DFT (r2SCAN) gives Mg4 Pd1 Rh3 in I4/mmm, #139 a colour CIELAB (L*) of 81, a colour CIELAB (a*) of 0.00, a colour CIELAB (b*) of 5 and a colour CIELAB (C*) of 5.
DFT (r2SCAN) gives La2Mg4PdAu in Amm2 a colour CIELAB (L*) of 84, a colour CIELAB (a*) of 0.00, a colour CIELAB (b*) of 2 and a colour CIELAB (C*) of 2.
DFT (r2SCAN) predicts that MoRuB in Pnma has a colour CIELAB (L*) of 81, a colour CIELAB (a*) of -1, a colour CIELAB (b*) of 0.00 and a colour CIELAB (C*) of 1.
DFT (r2SCAN) predicts that Ag6 B1 O8 S1 in I41/amd, #141 has a colour CIELAB (L*) of 48, a colour CIELAB (a*) of -1, a colour CIELAB (b*) of -7 and a colour CIELAB (C*) of 7.